{"formula": "V on Cu's site in amorphous Cu50Ta50", "case": "mean over sites", "xc": "r²SCAN", "remark": "not checked against measurements; a learned potential made the glass; only 1 site gave a value; sites were chosen for an easy hop of the host's atom", "impurity–vacancy binding energy with a neighboring V_Cu (positive values mean attraction) [eV]": -0.13, "migration barrier into a neighboring Cu vacancy [eV]": 1.02}
{"formula": "substitutional indium on an copper site in a-Cu₅₀Ta₅₀", "case": "arithmetic mean over sites", "xc": "RPBE on r²SCAN geometries", "remark": "not checked against measurements; a learned potential made the glass; only 1 site gave a value; sites were chosen for an easy hop of the host's atom", "impurity–vacancy binding energy with a neighboring V_Cu (positive values mean attraction) [eV]": -0.07, "migration barrier into a neighboring Cu vacancy [eV]": 0.66}